{"compound": "amorphous Al2O3 surface with an OH density of 7.2 nm⁻²", "system": "reaction O-H* + SiH3Me → O-SiH2Me* + H2 (SiH3Me = methylsilane), 1.11 nm² surface unit cell", "method": "ωB97M-V//r2SCAN+rVV10", "remark": "r2SCAN+rVV10 missed its lab check on barriers; a higher saddle may lie on the way; one patch of a glass that a learned potential made; other bonds change too; the slab has a lower form", "transition-state energy (relative to the separated reactants) [eV]": 0.39}
{"compound": "3C-SiC", "system": "carbon–silicon divacancy, 3C polytype, charge -1, spin 1/2, about Cs symmetry, nucleus: Si with 4 C at 1.88 to 1.89 Å, 4.63 Å from the atom with the most spin, mean of 2 alike", "method": "PBEsol on HSE06 geometries", "net spin on the atom (in its Voronoi cell) [electrons]": 0.005}